First-principles data

When Al$_3$Ni$_2$V in P4/mmm is calculated with optB88-vdW, the formation enthalpy is -0.5 eV per atom.
When NiCuP2 in P-3m1 is calculated with PET-OMat-S (machine-learned potential), the volume per atom is 14 A^3/atom.
When NiCoGe$_2$Si$_2$ in R-3m is calculated with r2SCAN, the a is 3.866 Å, the c-axis length is 19.11 Å, the calculated density is 6.425 g/cm³ and the average nearest-neighbour interatomic distance is 2.341 Å.
When In2Ga4PAs5 in Pmm2 (-2.4% uniaxial strain along [001]) is calculated with SevenNet-l3i5+D3(BJ) (machine-learned potential), the min. optical phonon freq. at Γ (imag. as negative) is 48.51 cm⁻¹.
We ran r2SCAN+rVV10 on LuNi4Ga in F-43m and found that its electronic density of states near the Fermi level (within about 0.2 eV) is 0.716 states/eV per atom.
We ran HSE06 on Rb$_2$TeS$_2$ in Cmc2$_1$ (+3% biaxial strain parallel to (001), zero out-of-plane strain) and found that its calculated band gap E$_g$ is 2.0 eV.
When AgSnGaF6 in P312 (-2% biaxial strain in the (11-20) plane) is calculated with PBEsol, the volume per atom is 15 A^3/atom.
We ran optB88-vdW on Al$_2$PtNi in P4/mmm and found that its min. optical phonon freq. at Γ (imag. as negative) is 77.64 cm⁻¹.
We ran HSE06 on InGa5P6 in P31m and found that its calculated minimum direct energy gap is 2.067 eV.
When pyrochlore Zr$_2$Lu$_2$O$_7$ in Fd-3m is calculated with PBEsol, the c$_{44}$ is 83.02 GPa, the VRH Poisson's ratio is 0.280, the v$_L$ (polycrystal) is 6.243 km/s, the transverse elastic wave velocity in the polycrystal is 3.450 km/s and the elastic Debye temperature θ$_D$ is 491.9 K.
When ZrNiCuAl in F-43m (+0.75% biaxial strain in the (001) plane) is calculated with PBEsol (remark: without LO-TO splitting), the highest phonon wavenumber at q = 0 (without LO–TO splitting) is 284 cm⁻¹.
When MnCo3Ni in Cm is calculated with MEAM (force field), the incompressibility is 189 GPa.
We ran BLYP on AlNiP in F-43m and found that its volume per atom is 15 A^3/atom.
When Cu$_2$RhSc in I4/mmm is calculated with LDA, the electronic density of states near the Fermi level (within about 0.2 eV) is 0.285 states/eV per atom and the average band velocity magnitude at E$_F$ is 4.718 10⁵ m/s.
When Cd$_3$PbSeS$_3$ in Cm is calculated with r2SCAN, the volume per atom is 28 A^3/atom.
We ran PBEsol on Na2ScO6I in R-3, rhombohedral and found that its c$_{13}$ is 75.02 GPa, its c$_{33}$ is 208.3 GPa, its c$_{44}$ is 52.30 GPa, its VRH Poisson's ratio is 0.280, its v$_L$ (polycrystal) is 6.916 km/s and its transverse elastic wave velocity in the polycrystal is 3.825 km/s.
When Pb$_3$S$_2$I$_2$ in C2/m is calculated with PBEsol (remark: doubtful), the static dielectric constant κ is 39.
We ran r2SCAN on SnCdK$_2$S$_4$ in I-4 (pressure: 0.5 GPa) and found that its dilatation ΔV/V is -2.224 %.
When Ti3Fe2Zn in P4/mmm (at 7.5 GPa) is calculated with HSEsol, the volume per atom is 13 A^3/atom.
We ran PBEsol on MoCoTi in Imma and found that its electronic density of states near the Fermi level (within about 0.2 eV) is 1.336 states/eV per atom, its polycrystalline shear modulus in the Voigt-Reuss-Hill approximation is 71.83 GPa, its Young's modulus (Voigt–Reuss–Hill average) is 193.7 GPa, its VRH Poisson's ratio is 0.348, its v$_L$ (polycrystal) is 6.220 km/s and its transverse elastic wave velocity in the polycrystal is 3.003 km/s.
When SrN$_3$I in P2$_1$/m is calculated with r2SCAN, the ⟨d⟩ from the I site to its 16 NNs is 3.610 Å.
We ran HSE06 on Sn$_2$Zr$_6$O in Fm-3m (with the lattice vectors of Ti$_6$Sn$_2$O) and found that its calculated band gap E$_g$ is 0.0 eV.
When InGaS$_2$ in R3m is calculated with B3PW91, the calculated minimum direct energy gap is 2.126 eV.
We ran HSE06 on CuRu$_2$Nb$_3$ in P4/mmm (remark: doubtful: it includes the strain energy of another functional's geometry) and found that its formation enthalpy is -0.1 eV per atom.